Calculated properties

At the r2SCAN+rVV10 with HSE06 band edges level, an orthorhombic TiGe$_{2}$(111)/orthorhombic K$_{2}$Se$_{3}$(110) Schottky contact (remark: this method failed a lab check: a barrier's change between two metals on one substrate) shows a Schottky barrier height for electrons of 0.75 eV and a Schottky barrier height for holes of 0.73 eV.

According to r2SCAN with HSE06 band edges, YSi on ZnS(110) (remark: this method failed a lab check: a barrier's change between two contacts on one III–V crystal; this method failed a lab check: a barrier's change between two nitrides or other such compounds on Si or Ge) has a Schottky barrier height for electrons of 1.22 eV and a Schottky barrier height for holes of 2.14 eV.

According to r2SCAN+rVV10 with HSE06 band edges, an orthorhombic ScGe(010)/rhombohedral RbNdS$_{2}$(10$\bar{1}$4) Schottky contact (remark: this method failed a lab check: a barrier's change between two metals on one substrate; 4f levels left out) has a Schottky barrier height for electrons of 0.27 eV and a Schottky barrier height for holes of 2.81 eV.

According to r2SCAN+rVV10 with HSE06 band edges, Rh(001) on InTaO4(−111) (wolframite structure) has a Schottky barrier height for electrons of 2.24 eV.

At the r2SCAN+rVV10 with HSE06 band edges level, the Cu(111)/ML Sb$_{2}$Te$_{3}$ junction (remark: this method failed a lab check: a barrier's change between two contacts, against spectra) shows a Schottky barrier height for electrons of -0.315 eV and a Schottky barrier height for holes of 1.049 eV.

According to r2SCAN+rVV10 with HSE06 band edges, a cubic VN(100)/monoclinic Nb$_{2}$O$_{5}$(100) Schottky contact (remark: this method failed a lab check: a barrier's change between two metals on one substrate) has a Schottky barrier height for electrons of 0.27 eV and a Schottky barrier height for holes of 3.83 eV.

At the r2SCAN with hybrid band edges level, amorphous Hf0.5Zr0.5O1.45N0.36 on Si (remark: a learned potential made the glass; this method failed its lab check) shows a conduction band offset (CBO, the insulator relative to the semiconductor) of 1.124 eV and a valence band offset (VBO, barrier for holes) of 2.072 eV.

According to r2SCAN+rVV10 with HSE06 band edges, the TiN(110)/ML MoTe$_{2}$ junction (remark: this method failed a lab check: a barrier's change between two contacts, against spectra) has a Schottky barrier height for electrons of 0.357 eV and a Schottky barrier height for holes of 1.019 eV.

According to r2SCAN with HSE06 band edges, ZrZn$_{2}$ on 6H-SiC(000$\bar{1}$) (remark: this method failed its lab check) has a Schottky barrier height for electrons of 1.15 eV and a Schottky barrier height for holes of 1.76 eV.

According to r2SCAN+rVV10 with HSE06 band edges, P6/mmm SrAg5(10-10) on R-3m CuCrO2(1-102) (remark: this method failed a lab check: a barrier's change between two metals on one substrate) has a Schottky barrier height for electrons of 1.60 eV and a Schottky barrier height for holes of 1.66 eV.

At the r2SCAN+rVV10 with HSE06 band edges level, a monoclinic Pt$_{6}$Si$_{5}$(001)/trigonal CaMg$_{2}$Sb$_{2}$(0001) Schottky contact (remark: this method failed a lab check: a barrier's change between two metals on one substrate) shows a Schottky barrier height for electrons of 0.45 eV and a Schottky barrier height for holes of 0.73 eV.

At the r2SCAN+rVV10 with HSE06 band edges level, a monoclinic Hf$_{2}$Te(001)/rhombohedral InSe(0001) Schottky contact (remark: this method failed a lab check: a barrier's change between two metals on one substrate) shows a Schottky barrier height for electrons of 0.12 eV and a Schottky barrier height for holes of 1.01 eV.

At the r2SCAN+rVV10 with HSE06 band edges level, a monoclinic Cu$_{6}$Sn$_{5}$(100)/cubic ZrO$_{2}$(110) Schottky contact (remark: this method failed a lab check: a barrier's change between two metals on one substrate) shows a Schottky barrier height for electrons of 1.36 eV and a Schottky barrier height for holes of 3.63 eV.

According to r2SCAN with HSE06 band edges, PdBi$_{2}$ on Si(100) (remark: this method failed its lab check) has a Schottky barrier height for electrons of 0.62 eV and a Schottky barrier height for holes of 0.50 eV.

At the r2SCAN+rVV10 with HSE06 band edges level, a hexagonal NiAs(10$\bar{1}$0)/cubic La$_{2}$Zr$_{2}$O$_{7}$(110) Schottky contact (remark: this method failed a lab check: a barrier's change between two metals on one substrate) shows a Schottky barrier height for electrons of 2.44 eV and a Schottky barrier height for holes of 3.11 eV.

At the r2SCAN with hybrid band edges level, amorphous LaScO3 on GaN (remark: a learned potential made the glass; this method failed a lab check: barrier for electrons) shows a conduction band offset (CBO, the insulator relative to the semiconductor) of 1.68 eV.